Relaxed structures from a DFT study of SiH3CH3 adsorbed on Si-terminated NbSi2(10-12) precovered with 7.8 CH3O per nm²

They can include metastable forms and reference structures, such as a clean host or a free molecule. Learned potentials proposed many of the starting structures, and made any amorphous part.

A slab (C13H42Nb27O12Si61), relaxed in rev-vdW-DF2 with the first 45 atoms held:
155
Lattice="14.3393 0 0 -4.658 10.7008 0 0 0 27.5" pbc="T T F"
Si 10.837 1.617 6
Si 6.56 2.243 6.037
Si -0.275 5.184 6
Si 9.787 5.81 6.037
Si 2.952 8.751 6
Si -1.325 9.377 6.037
Si 13.782 0.504 6.487
Si 2.67 4.071 6.487
Si 5.897 7.638 6.487
Nb 8.364 0.541 6.881
Si 4.105 1.081 6.863
Nb 11.592 4.108 6.881
Si 7.332 4.648 6.863
Nb 0.479 7.674 6.881
Si 10.559 8.215 6.863
Nb 0.284 2.986 7.313
Nb 3.511 6.553 7.313
Nb 6.738 10.12 7.313
Nb 1.702 0.082 7.744
Nb 4.929 3.648 7.744
Nb 8.156 7.215 7.744
Si 9.119 3.031 7.763
Si -1.993 6.598 7.763
Si 1.234 10.165 7.763
Si 12.238 1.901 8.138
Si 1.126 5.468 8.138
Si 4.353 9.035 8.138
Si 6.803 2.023 8.588
Si 2.526 2.649 8.626
Si 10.03 5.59 8.588
Si 5.753 6.216 8.626
Si -1.082 9.157 8.588
Si 8.981 9.783 8.626
Si 9.748 0.911 9.076
Si -1.364 4.478 9.076
Si 1.863 8.045 9.076
Nb 4.331 0.947 9.47
Si 0.071 1.487 9.451
Nb 7.558 4.514 9.47
Si 3.298 5.054 9.451
Nb 10.785 8.081 9.47
Si 6.525 8.621 9.451
Nb 10.589 3.393 9.901
Nb -0.523 6.96 9.901
Nb 2.704 10.526 9.901
Nb 12.02 0.501 10.309
Si 5.097 3.434 10.323
Nb 0.907 4.068 10.311
Si 8.325 7.001 10.322
Nb 4.134 7.635 10.31
Si -2.787 10.568 10.323
Si 8.224 2.286 10.695
Si 11.451 5.854 10.695
Si 0.339 9.42 10.695
Si 2.727 2.449 11.241
Si 12.815 3.059 11.246
Si 5.954 6.015 11.239
Si 1.704 6.625 11.247
Si 9.182 9.583 11.239
Si 4.93 10.193 11.246
Si 5.728 1.354 11.723
Si 8.955 4.921 11.721
Si -2.157 8.489 11.723
Nb 0.302 1.407 11.99
Nb 3.53 4.974 11.993
Nb 6.757 8.541 11.988
Si 10.418 1.874 12.094
Si -0.694 5.441 12.095
Si 2.534 9.008 12.094
Nb 3.367 0.223 12.413
Nb 6.594 3.79 12.411
Nb 9.821 7.357 12.412
Si 12.082 0.339 12.948
Nb 7.963 0.826 12.872
Nb 11.188 4.394 12.871
Nb 0.079 7.959 12.873
Si 0.969 3.906 12.952
Si 4.199 7.475 12.951
Si 4.233 2.813 13.141
Si 7.462 6.383 13.135
Si -3.652 9.948 13.139
Si 8.869 3.143 13.441
Si -2.242 6.71 13.44
Si 0.986 10.275 13.441
Si 13.417 1.951 14.123
Si 2.311 5.511 14.131
Si 5.538 9.088 14.121
O 3.667 1.626 14.286
O 6.895 5.196 14.281
O 10.118 8.763 14.287
O 12.461 3.361 14.528
O 1.36 6.927 14.53
O 4.592 10.503 14.529
O 6.554 0.347 14.684
O 9.771 3.926 14.684
O -1.336 7.486 14.687
H 10.437 1.399 15.168
H 1.863 2.177 15.18
H -0.684 4.948 15.178
H 5.103 5.788 15.171
H 2.559 8.506 15.192
H 8.327 9.367 15.175
C 6.085 5.376 15.444
C 2.861 1.808 15.455
C 9.309 8.956 15.451
C 9.699 0.69 15.575
C -1.442 4.254 15.575
C 1.798 7.813 15.582
O -0.463 1.465 15.672
O 2.749 5.021 15.69
O 5.995 8.596 15.669
H 5.958 2.011 15.781
H 9.19 5.564 15.826
H -1.925 9.137 15.806
H 2.749 0.827 15.944
C 6.119 0.928 15.91
H 5.936 4.385 15.901
C 9.335 4.475 15.924
H 12.025 4.824 15.92
H 9.156 7.972 15.922
C -1.773 8.05 15.919
H 0.928 8.386 15.929
H 8.828 1.243 15.951
H 3.356 2.518 16.135
H 6.598 6.05 16.148
H 9.824 9.637 16.146
H 5.178 0.46 16.24
H 8.386 4.009 16.232
H -2.72 7.584 16.235
H 10.162 0.122 16.393
H -1.01 3.691 16.412
H 2.226 7.242 16.418
H 1.346 3.772 16.601
H 4.606 7.375 16.633
H 12.573 0.221 16.722
H 6.89 0.761 16.678
H 10.097 4.27 16.693
C 1.806 4.766 16.727
H 0.995 5.514 16.75
H -1.008 7.862 16.689
C 5.087 8.361 16.738
C 12.985 1.243 16.758
H 12.136 1.948 16.758
H 4.288 9.121 16.789
H 13.546 1.367 17.699
H 2.335 4.793 17.693
H 5.653 8.381 17.684
H 4.673 5.272 17.909
H 6.969 3.195 18.204
H 4.741 2.315 18.543
C 5.029 5.057 18.927
Si 5.732 3.321 19.034
H 5.791 5.806 19.189
H 4.182 5.178 19.618
H 6.087 2.977 20.444

A slab (C13H42Nb27O12Si61), relaxed in rev-vdW-DF2 with the first 45 atoms held:
155
Lattice="14.3393 0 0 -4.658 10.7008 0 0 0 27.5" pbc="T T F"
Si 10.837 1.617 6
Si 6.56 2.243 6.037
Si -0.275 5.184 6
Si 9.787 5.81 6.037
Si 2.952 8.751 6
Si -1.325 9.377 6.037
Si 13.782 0.504 6.487
Si 2.67 4.071 6.487
Si 5.897 7.638 6.487
Nb 8.364 0.541 6.881
Si 4.105 1.081 6.863
Nb 11.592 4.108 6.881
Si 7.332 4.648 6.863
Nb 0.479 7.674 6.881
Si 10.559 8.215 6.863
Nb 0.284 2.986 7.313
Nb 3.511 6.553 7.313
Nb 6.738 10.12 7.313
Nb 1.702 0.082 7.744
Nb 4.929 3.648 7.744
Nb 8.156 7.215 7.744
Si 9.119 3.031 7.763
Si -1.993 6.598 7.763
Si 1.234 10.165 7.763
Si 12.238 1.901 8.138
Si 1.126 5.468 8.138
Si 4.353 9.035 8.138
Si 6.803 2.023 8.588
Si 2.526 2.649 8.626
Si 10.03 5.59 8.588
Si 5.753 6.216 8.626
Si -1.082 9.157 8.588
Si 8.981 9.783 8.626
Si 9.748 0.911 9.076
Si -1.364 4.478 9.076
Si 1.863 8.045 9.076
Nb 4.331 0.947 9.47
Si 0.071 1.487 9.451
Nb 7.558 4.514 9.47
Si 3.298 5.054 9.451
Nb 10.785 8.081 9.47
Si 6.525 8.621 9.451
Nb 10.589 3.393 9.901
Nb -0.523 6.96 9.901
Nb 2.704 10.526 9.901
Nb 12.015 0.492 10.299
Si 5.089 3.436 10.327
Nb 0.895 4.067 10.319
Si 8.329 7.01 10.338
Nb 4.12 7.624 10.298
Si -2.798 10.539 10.321
Si 8.22 2.294 10.696
Si 11.442 5.859 10.735
Si 0.337 9.414 10.717
Si 2.749 2.457 11.184
Si 5.962 6.008 11.223
Si 9.163 9.555 11.22
Si 4.933 10.18 11.245
Si 12.815 3.041 11.254
Si 1.694 6.614 11.278
Si 5.694 1.391 11.746
Si -2.16 8.449 11.684
Si 8.912 4.943 11.757
Nb 0.323 1.383 11.958
Nb 3.52 4.932 11.994
Nb 6.74 8.496 11.98
Si 10.417 1.853 12.086
Si 2.543 9.023 12.113
Si -0.734 5.451 12.158
Nb 6.565 3.807 12.423
Nb 3.309 0.245 12.467
Nb 9.862 7.351 12.468
Si 12.111 0.282 12.923
Nb 7.968 0.821 12.856
Nb 11.186 4.369 12.867
Si 4.186 7.457 12.93
Nb 0.063 8.009 12.902
Si 0.949 3.882 12.954
Si -3.698 9.836 13.141
Si 7.465 6.457 13.339
Si 4.17 2.776 13.365
Si 8.86 3.136 13.444
Si 0.977 10.339 13.47
Si -2.238 6.713 13.704
H 2.965 1.525 13.776
Si 13.463 1.878 14.103
Si 2.248 5.533 14.111
Si 5.552 9.065 14.118
O 6.652 5.213 14.239
O 8.818 6.734 14.425
O 12.456 3.241 14.499
O 1.323 6.968 14.54
O 4.652 10.515 14.533
O 6.627 0.419 14.634
H -0.847 8.348 14.613
O 9.747 3.915 14.691
Si -1.274 9.88 14.826
O 4.623 2.692 14.996
H 10.731 1.253 15.055
H 2.501 8.585 15.136
H 4.902 5.663 15.279
H 8.534 8.599 15.314
O -2.389 6.648 15.408
C 9.887 0.712 15.509
C 5.933 5.34 15.477
O -0.341 1.402 15.618
C 8.845 7.578 15.582
C 1.854 7.816 15.586
O 2.667 5.035 15.66
O 5.968 8.549 15.663
H 9.118 1.431 15.81
H 2.728 2.388 15.841
H -0.13 10.198 15.752
C 12.285 3.568 15.893
H 11.825 4.554 15.943
H -3.501 9.267 15.903
C 6.72 0.713 16.023
C 9.295 4.316 15.989
H 5.901 4.352 15.952
H 8.219 4.52 15.972
H 9.876 7.573 15.955
H 6.91 1.791 16.138
C 3.798 2.396 16.107
H -0.505 6.052 16.064
H 6.441 6.073 16.116
H 1.014 8.296 16.105
H 7.986 10.563 16.059
C -2.597 9.808 16.197
H 9.834 5.223 16.288
H 2.447 7.219 16.29
H 1.783 0.161 16.359
H 10.242 0.156 16.389
H 11.633 2.831 16.384
H -1.08 3.579 16.398
H 1 4.007 16.386
C -1.367 6.647 16.391
H 8.164 7.189 16.355
H 7.539 0.128 16.466
H 5.786 0.451 16.532
H 4.049 1.41 16.529
C 13.305 0.59 16.56
H -1.023 7.669 16.615
H 9.503 3.51 16.714
C 1.749 4.753 16.707
H 4.253 9.122 16.74
C 5.111 8.431 16.789
H 3.962 3.16 16.884
H 4.716 7.404 16.865
H 1.225 5.66 17.052
H -2.202 9.395 17.137
H 14.046 0.038 17.156
H 12.697 1.207 17.245
H -1.776 6.214 17.32
H 2.309 4.34 17.559
H 5.693 8.655 17.699

A slab (C13H42Nb27O12Si61), relaxed in rev-vdW-DF2 with the first 45 atoms held:
155
Lattice="14.3393 0 0 -4.658 10.7008 0 0 0 27.5" pbc="T T F"
Si 10.837 1.617 6
Si 6.56 2.243 6.037
Si -0.275 5.184 6
Si 9.787 5.81 6.037
Si 2.952 8.751 6
Si -1.325 9.377 6.037
Si 13.782 0.504 6.487
Si 2.67 4.071 6.487
Si 5.897 7.638 6.487
Nb 8.364 0.541 6.881
Si 4.105 1.081 6.863
Nb 11.592 4.108 6.881
Si 7.332 4.648 6.863
Nb 0.479 7.674 6.881
Si 10.559 8.215 6.863
Nb 0.284 2.986 7.313
Nb 3.511 6.553 7.313
Nb 6.738 10.12 7.313
Nb 1.702 0.082 7.744
Nb 4.929 3.648 7.744
Nb 8.156 7.215 7.744
Si 9.119 3.031 7.763
Si -1.993 6.598 7.763
Si 1.234 10.165 7.763
Si 12.238 1.901 8.138
Si 1.126 5.468 8.138
Si 4.353 9.035 8.138
Si 6.803 2.023 8.588
Si 2.526 2.649 8.626
Si 10.03 5.59 8.588
Si 5.753 6.216 8.626
Si -1.082 9.157 8.588
Si 8.981 9.783 8.626
Si 9.748 0.911 9.076
Si -1.364 4.478 9.076
Si 1.863 8.045 9.076
Nb 4.331 0.947 9.47
Si 0.071 1.487 9.451
Nb 7.558 4.514 9.47
Si 3.298 5.054 9.451
Nb 10.785 8.081 9.47
Si 6.525 8.621 9.451
Nb 10.589 3.393 9.901
Nb -0.523 6.96 9.901
Nb 2.704 10.526 9.901
Nb 12.019 0.501 10.309
Si 5.098 3.434 10.323
Nb 0.907 4.068 10.309
Si 8.323 7.001 10.323
Nb 4.135 7.635 10.31
Si -2.787 10.568 10.322
Si 8.224 2.287 10.696
Si 11.451 5.852 10.695
Si 0.339 9.421 10.695
Si 2.727 2.449 11.239
Si 12.815 3.058 11.246
Si 5.954 6.016 11.242
Si 1.704 6.625 11.245
Si 9.18 9.582 11.238
Si 4.93 10.192 11.247
Si 5.728 1.355 11.723
Si 8.955 4.921 11.723
Si -2.157 8.488 11.72
Nb 0.302 1.407 11.989
Nb 3.529 4.974 11.99
Nb 6.756 8.54 11.994
Si 10.417 1.875 12.094
Si -0.694 5.44 12.093
Si 2.532 9.008 12.094
Nb 3.367 0.223 12.412
Nb 6.593 3.79 12.414
Nb 9.823 7.356 12.409
Si 12.081 0.339 12.948
Nb 7.963 0.827 12.873
Si 0.968 3.903 12.948
Nb 11.19 4.392 12.873
Nb 0.077 7.96 12.87
Si 4.194 7.473 12.951
Si 4.231 2.813 13.141
Si 7.461 6.38 13.142
Si -3.65 9.95 13.134
Si 8.87 3.144 13.443
Si -2.241 6.707 13.439
Si 0.985 10.277 13.441
Si 13.419 1.942 14.125
Si 2.304 5.512 14.124
Si 5.535 9.08 14.13
O 3.662 1.628 14.287
O 6.893 5.198 14.292
O 10.123 8.759 14.275
O 12.473 3.357 14.533
O 1.346 6.921 14.526
O 4.589 10.501 14.527
O 6.55 0.351 14.687
O 9.778 3.92 14.687
O -1.339 7.49 14.682
H 10.449 1.378 15.188
H 1.87 2.224 15.177
H -0.675 4.949 15.177
H 5.096 5.782 15.182
H 2.523 8.52 15.173
H 8.318 9.323 15.159
C 9.307 8.928 15.435
C 2.853 1.816 15.452
C 6.086 5.392 15.458
C 9.686 0.687 15.578
C -1.417 4.243 15.581
C 1.781 7.813 15.574
O -0.461 1.443 15.671
O 2.763 5.025 15.672
O 5.96 8.591 15.693
H 5.956 2.003 15.803
H 9.193 5.579 15.798
H -1.928 9.122 15.831
H 2.703 0.83 15.921
C 6.112 0.917 15.919
H 8.816 1.261 15.924
H 5.954 4.411 15.942
C 9.346 4.493 15.917
H 9.172 7.934 15.889
C -1.784 8.032 15.922
H 0.905 8.368 15.934
H 12.053 4.8 15.953
H 3.366 2.497 16.148
H 6.592 6.092 16.142
H 9.807 9.609 16.14
H 5.168 0.448 16.237
H 8.402 4.028 16.242
H -2.734 7.564 16.218
H 10.112 0.117 16.415
H -0.959 3.673 16.4
H 2.232 7.251 16.402
H 12.498 0.211 16.638
H 6.88 0.733 16.687
C 12.982 1.196 16.747
H 1.454 3.783 16.719
H 10.116 4.312 16.684
H 4.609 7.353 16.688
H -1.029 7.822 16.697
C 5.006 8.381 16.73
H 4.153 9.076 16.66
H 12.185 1.957 16.815
C 1.87 4.804 16.757
H 1.024 5.513 16.759
H 13.56 1.207 17.686
H 2.432 4.924 17.699
H 5.503 8.531 17.701
H 7.869 8.348 17.786
H 10.341 6.608 18.313
H -3.562 8.967 18.623
C 8.11 8.183 18.846
Si 9.936 7.822 19.086
H 7.5 7.34 19.204
H 7.812 9.08 19.409
H 10.239 7.574 20.527

A slab (C13H42Nb27O12Si61), relaxed in rev-vdW-DF2 with the first 45 atoms held:
155
Lattice="14.3393 0 0 -4.658 10.7008 0 0 0 27.5" pbc="T T F"
Si 10.837 1.617 6
Si 6.56 2.243 6.037
Si -0.275 5.184 6
Si 9.787 5.81 6.037
Si 2.952 8.751 6
Si -1.325 9.377 6.037
Si 13.782 0.504 6.487
Si 2.67 4.071 6.487
Si 5.897 7.638 6.487
Nb 8.364 0.541 6.881
Si 4.105 1.081 6.863
Nb 11.592 4.108 6.881
Si 7.332 4.648 6.863
Nb 0.479 7.674 6.881
Si 10.559 8.215 6.863
Nb 0.284 2.986 7.313
Nb 3.511 6.553 7.313
Nb 6.738 10.12 7.313
Nb 1.702 0.082 7.744
Nb 4.929 3.648 7.744
Nb 8.156 7.215 7.744
Si 9.119 3.031 7.763
Si -1.993 6.598 7.763
Si 1.234 10.165 7.763
Si 12.238 1.901 8.138
Si 1.126 5.468 8.138
Si 4.353 9.035 8.138
Si 6.803 2.023 8.588
Si 2.526 2.649 8.626
Si 10.03 5.59 8.588
Si 5.753 6.216 8.626
Si -1.082 9.157 8.588
Si 8.981 9.783 8.626
Si 9.748 0.911 9.076
Si -1.364 4.478 9.076
Si 1.863 8.045 9.076
Nb 4.331 0.947 9.47
Si 0.071 1.487 9.451
Nb 7.558 4.514 9.47
Si 3.298 5.054 9.451
Nb 10.785 8.081 9.47
Si 6.525 8.621 9.451
Nb 10.589 3.393 9.901
Nb -0.523 6.96 9.901
Nb 2.704 10.526 9.901
Nb 12.014 0.49 10.296
Si 5.09 3.436 10.327
Nb 0.896 4.069 10.316
Si 8.329 7.01 10.338
Nb 4.119 7.623 10.3
Si -2.8 10.537 10.319
Si 8.221 2.294 10.696
Si 11.444 5.862 10.736
Si 0.337 9.414 10.719
Si 2.75 2.46 11.182
Si 12.82 3.038 11.246
Si 5.962 6.005 11.227
Si 9.163 9.556 11.224
Si 4.93 10.176 11.245
Si 1.69 6.616 11.282
Si 5.697 1.391 11.747
Si -2.163 8.446 11.69
Si 8.912 4.942 11.758
Nb 0.33 1.381 11.957
Nb 3.516 4.933 11.995
Nb 6.737 8.492 11.981
Si 10.415 1.858 12.082
Si 2.542 9.025 12.117
Si -0.734 5.452 12.17
Nb 6.568 3.804 12.424
Nb 3.311 0.248 12.458
Nb 9.857 7.351 12.469
Si 12.092 0.266 12.909
Nb 7.971 0.824 12.86
Si 0.952 3.882 12.947
Nb 11.19 4.368 12.859
Si 4.182 7.455 12.935
Nb 0.058 8.014 12.909
Si -3.694 9.838 13.146
Si 4.172 2.78 13.366
Si 7.467 6.458 13.35
Si 8.866 3.14 13.451
Si 0.976 10.342 13.473
Si -2.249 6.719 13.728
H 2.963 1.523 13.771
Si 13.436 1.825 14.092
Si 2.247 5.549 14.11
Si 5.545 9.064 14.119
O 6.667 5.202 14.239
O 8.811 6.749 14.44
O 12.424 3.176 14.502
O 4.657 10.521 14.531
O 6.63 0.42 14.636
O 1.308 6.974 14.556
H -0.86 8.388 14.629
O 9.769 3.961 14.658
Si -1.285 9.922 14.83
O 4.623 2.692 14.997
H 10.729 1.269 15.074
H 2.525 8.568 15.14
H 8.521 8.633 15.293
H -0.717 4.606 15.411
H 4.945 5.525 15.37
O -2.447 6.739 15.428
C 9.887 0.714 15.516
C 6.007 5.28 15.513
O -0.372 1.33 15.604
C 8.828 7.616 15.581
C 1.841 7.834 15.594
C -1.549 3.934 15.669
O 2.679 5.056 15.656
O 5.959 8.543 15.663
H -0.123 10.232 15.734
H 9.113 1.423 15.823
H 2.731 2.353 15.833
C 6.727 0.704 16.025
H 6.072 4.293 15.992
C 9.472 4.257 16.022
H 11.924 4.523 15.967
H 9.856 7.617 15.961
H 1.527 0.215 16.09
H 6.921 1.781 16.148
C 3.797 2.408 16.111
H 6.498 6.045 16.128
H -0.483 6.718 16.14
H 1.002 8.355 16.074
H -3.382 9.163 16.07
H 8.384 4.267 16.179
C -2.624 9.944 16.191
H 7.98 10.521 16.183
H 9.885 5.244 16.265
H 2.393 7.239 16.331
H 10.242 0.149 16.389
H 8.142 7.24 16.356
H 7.544 0.114 16.464
H 5.792 0.443 16.534
H -1.233 3.271 16.484
C -1.516 6.858 16.488
C 13.182 0.684 16.599
H 4.077 1.445 16.567
H 1.256 3.84 16.576
H 9.927 3.492 16.676
C 1.787 4.793 16.732
H 4.652 7.383 16.791
C 5.093 8.393 16.778
H 4.268 9.125 16.772
H 3.924 3.203 16.863
H 1.039 5.591 16.86
H -1.597 7.844 16.968
H 12.445 1.374 17.052
H -2.174 9.875 17.194
H -1.737 6.092 17.252
H 13.862 0.328 17.388
H 2.378 4.721 17.659
H 5.683 8.535 17.699

A slab (C13H42Nb27O12Si61), relaxed in rev-vdW-DF2 with the first 45 atoms held:
155
Lattice="14.3393 0 0 -4.658 10.7008 0 0 0 27.5" pbc="T T F"
Si 10.837 1.617 6
Si 6.56 2.243 6.037
Si -0.275 5.184 6
Si 9.787 5.81 6.037
Si 2.952 8.751 6
Si -1.325 9.377 6.037
Si 13.782 0.504 6.487
Si 2.67 4.071 6.487
Si 5.897 7.638 6.487
Nb 8.364 0.541 6.881
Si 4.105 1.081 6.863
Nb 11.592 4.108 6.881
Si 7.332 4.648 6.863
Nb 0.479 7.674 6.881
Si 10.559 8.215 6.863
Nb 0.284 2.986 7.313
Nb 3.511 6.553 7.313
Nb 6.738 10.12 7.313
Nb 1.702 0.082 7.744
Nb 4.929 3.648 7.744
Nb 8.156 7.215 7.744
Si 9.119 3.031 7.763
Si -1.993 6.598 7.763
Si 1.234 10.165 7.763
Si 12.238 1.901 8.138
Si 1.126 5.468 8.138
Si 4.353 9.035 8.138
Si 6.803 2.023 8.588
Si 2.526 2.649 8.626
Si 10.03 5.59 8.588
Si 5.753 6.216 8.626
Si -1.082 9.157 8.588
Si 8.981 9.783 8.626
Si 9.748 0.911 9.076
Si -1.364 4.478 9.076
Si 1.863 8.045 9.076
Nb 4.331 0.947 9.47
Si 0.071 1.487 9.451
Nb 7.558 4.514 9.47
Si 3.298 5.054 9.451
Nb 10.785 8.081 9.47
Si 6.525 8.621 9.451
Nb 10.589 3.393 9.901
Nb -0.523 6.96 9.901
Nb 2.704 10.526 9.901
Nb 12.02 0.501 10.311
Si 5.098 3.434 10.322
Nb 0.907 4.068 10.31
Si 8.325 7.001 10.323
Nb 4.134 7.635 10.309
Si -2.789 10.568 10.323
Si 8.224 2.287 10.695
Si 11.451 5.853 10.695
Si 0.339 9.42 10.695
Si 2.726 2.449 11.239
Si 12.816 3.058 11.247
Si 5.955 6.016 11.239
Si 1.703 6.626 11.246
Si 9.181 9.582 11.241
Si 4.93 10.193 11.246
Si 5.727 1.354 11.721
Si 8.955 4.922 11.723
Si -2.158 8.488 11.723
Nb 0.303 1.407 11.994
Nb 3.53 4.975 11.988
Nb 6.756 8.541 11.991
Si 10.417 1.874 12.095
Si -0.694 5.441 12.094
Si 2.532 9.008 12.094
Nb 3.367 0.223 12.411
Nb 6.594 3.79 12.412
Nb 9.822 7.356 12.413
Nb 7.961 0.827 12.87
Nb 11.191 4.392 12.873
Si 4.197 7.473 12.948
Nb 0.078 7.96 12.872
Si 12.08 0.339 12.953
Si 0.972 3.909 12.951
Si 4.234 2.816 13.135
Si 7.46 6.381 13.139
Si -3.652 9.947 13.141
Si 8.87 3.143 13.44
Si -2.241 6.708 13.441
Si 0.984 10.277 13.441
Si 13.423 1.943 14.131
Si 2.311 5.523 14.12
Si 5.53 9.085 14.123
O 3.667 1.629 14.281
O 6.891 5.196 14.287
O 10.121 8.759 14.286
O 12.472 3.36 14.53
O 1.364 6.937 14.529
O 4.572 10.494 14.527
O 6.542 0.359 14.685
O 9.777 3.918 14.687
O -1.33 7.481 14.685
H 10.423 1.379 15.181
H 1.875 2.225 15.169
H -0.667 4.937 15.195
H 5.1 5.8 15.175
H 2.551 8.534 15.167
H 8.315 9.302 15.181
C 2.856 1.811 15.442
C 6.082 5.39 15.451
C 9.316 8.94 15.456
C 9.663 0.687 15.575
C -1.43 4.245 15.584
C 1.814 7.825 15.574
O -0.485 1.452 15.692
O 2.769 5.031 15.669
O 5.99 8.599 15.672
H 5.959 1.995 15.829
H 9.188 5.569 15.807
H -1.93 9.145 15.778
H 2.704 0.82 15.899
C 6.103 0.906 15.925
H 8.79 1.258 15.916
H 5.929 4.406 15.922
C 9.339 4.482 15.919
H 12.039 4.818 15.929
H 9.211 7.96 15.947
C -1.766 8.063 15.909
H 0.943 8.377 15.951
H 3.369 2.482 16.148
H 6.597 6.071 16.145
H 9.808 9.654 16.133
H 5.154 0.44 16.231
H 8.392 4.017 16.235
H -2.705 7.592 16.242
H 10.09 0.124 16.415
H -1.004 3.672 16.419
H 2.279 7.258 16.392
H 12.435 0.202 16.577
H 1.381 3.811 16.635
H 6.865 0.7 16.695
C 12.902 1.19 16.719
H 12.098 1.945 16.747
H 10.104 4.293 16.689
C 1.862 4.797 16.739
H 4.689 7.352 16.721
H -0.993 7.899 16.677
H 1.063 5.557 16.79
C 5.099 8.376 16.758
H 4.248 9.079 16.757
H 13.424 1.199 17.689
H 2.429 4.819 17.684
H 5.66 8.501 17.699
H 1.4 1.688 17.877
H -0.959 10.322 18.192
H -3.181 9.44 18.56
C 1.759 1.489 18.897
Si -2.191 10.457 19.028
H 2.52 2.243 19.145
H 0.914 1.618 19.589
H -1.826 10.137 20.441
